Calculated properties

r2SCAN+rVV10 run on AuPdSb2Sr2 (No. 187) finished: average Bader volume of Sr = 19.8 Å³, average Bader volume of Pd = 27.0 Å³, average Bader volume of Au = 30.0 Å³, average Bader volume of Sb = 33.9 Å³
DFT (r2SCAN) run on CuFeAlSe4 (P4122) finished: average Bader volume of Cu = 14.9 Å³, average Bader volume of Fe = 10.6 Å³, average Bader volume of Al = 5.4 Å³, average Bader volume of Se = 26.8 Å³